DFT results

At the rVV10 level, Ga2AlB2N5 (Imm2) (-1.2% biaxial strain in the (001) plane) shows an E_strain of 3.415 meV atom⁻¹ and a mean biaxial stress (tension positive) of -5.100 GPa.

At the PBE+D3(BJ) level, TaWS4 (P-3m1) shows an electronic DOS in a window of about ±0.4 eV centered on the Fermi energy of 0.315 states/eV per atom.

At the LDA level, MnP-type nickel monosilicide (-2.4% biaxial strain in the (010) plane) (remark: doubtful) shows an E_strain of 8.273 meV atom⁻¹.

At the PBEsol level, tetragonal ScLa (P4/mmm, #123) (-2% biaxial strain in the (001) plane) shows a unit-cell edge length a of 3.546 angstrom, a unit-cell parameter c of 4.491 angstrom, a ρ of 5.408 g/cm³, a mean nearest-neighbour distance of 3.366 angstrom, a shortest La–neighbor distance in the first coordination shell of 3.366 angstrom and a longest center-to-vertex distance in the La coordination polyhedron of 3.546 angstrom.